compound  space group  functional  result
Li$_{4}$Si$_{2}$H  #65  r2SCAN  ε$_{2}$ at 3 eV excluding the intraband (Drude) term 9.5; ε$_{2}$ at 5 eV excluding the intraband (Drude) term 11
Hf$_{3}$Au$_{4}$  #139  r2SCAN  ε$_{2}$ at 0.5 eV excluding the intraband (Drude) term 19; ε$_{2}$ at 0.75 eV excluding the intraband (Drude) term 19; ε$_{2}$ at 1 eV excluding the intraband (Drude) term 14; ε$_{2}$ at 1.25 eV excluding the intraband (Drude) term 14; ε$_{2}$ at 1.5 eV excluding the intraband (Drude) term 20; ε$_{2}$ at 2 eV excluding the intraband (Drude) term 19
SrMgPt$_{2}$Zn  #119  r2SCAN  ε$_{2}$ at 0.5 eV excluding the intraband (Drude) term 65; ε$_{2}$ at 0.75 eV excluding the intraband (Drude) term 34; ε$_{2}$ at 1 eV excluding the intraband (Drude) term 23; ε$_{2}$ at 1.25 eV excluding the intraband (Drude) term 15; ε$_{2}$ at 1.5 eV excluding the intraband (Drude) term 10; ε$_{2}$ at 2 eV excluding the intraband (Drude) term 17
Cr$_{2}$GaC  #194  r2SCAN  ε$_{2}$ at 0.5 eV excluding the intraband (Drude) term 25; ε$_{2}$ at 0.75 eV excluding the intraband (Drude) term 33; ε$_{2}$ at 1 eV excluding the intraband (Drude) term 44; ε$_{2}$ at 1.25 eV excluding the intraband (Drude) term 35; ε$_{2}$ at 1.5 eV excluding the intraband (Drude) term 22; ε$_{2}$ at 2 eV excluding the intraband (Drude) term 21
Sc$_{4}$RhAgGa$_{2}$  #166  r2SCAN  ε$_{2}$ at 3 eV excluding the intraband (Drude) term 12; ε$_{2}$ at 5 eV excluding the intraband (Drude) term 9.6
Ba$_{2}$IrAgZn$_{6}$  #225  r2SCAN  ε$_{2}$ at 0.5 eV excluding the intraband (Drude) term 20; ε$_{2}$ at 0.75 eV excluding the intraband (Drude) term 32; ε$_{2}$ at 1 eV excluding the intraband (Drude) term 14; ε$_{2}$ at 1.25 eV excluding the intraband (Drude) term 6.5; ε$_{2}$ at 1.5 eV excluding the intraband (Drude) term 8.9; ε$_{2}$ at 2 eV excluding the intraband (Drude) term 15
LaPdAg2  Cmcm  r2SCAN  ε$_{2}$ at 3 eV excluding the intraband (Drude) term 10; ε$_{2}$ at 5 eV excluding the intraband (Drude) term 6.7
ScZnGaAl  #47  r2SCAN  ε$_{2}$ at 0.5 eV excluding the intraband (Drude) term 19; ε$_{2}$ at 0.75 eV excluding the intraband (Drude) term 20; ε$_{2}$ at 1 eV excluding the intraband (Drude) term 20; ε$_{2}$ at 1.25 eV excluding the intraband (Drude) term 20; ε$_{2}$ at 1.5 eV excluding the intraband (Drude) term 22; ε$_{2}$ at 2 eV excluding the intraband (Drude) term 32